When a W atom (in F4HO2W; bonded to 4 F and O, and to O of the surface) of the adsorbed product of the step O-WF5* + H2O2 → O-WF4(OOH)* + HF (earlier: WF6 binds at O-H and loses F as HF) on α-cristobalite SiO2(101) with 4.9 single silanols per nm² (coverage 0.61 per nm²) is calculated with r2SCAN ΔSCF on r2SCAN+rVV10 geometries (remark: not checked against measurements; the product may have lower forms; less sure for a transition metal in a compound), the initial-state component of the W 4f7/2 binding energy shift with respect to W coordinated by 6 F atoms in gaseous WF6 is -1.51 eV.